crystal	symmetry	system	method	density of states within about 0.2 eV of the Fermi level [states/eV per atom]	energy relative to the unstrained cell [meV/atom]	mean in-plane stress, positive in tension [GPa]
Li4CoZnIn2	R3m	(10-10) in-plane biaxial strain of -0.8%	WC	0.449	0.610	-0.922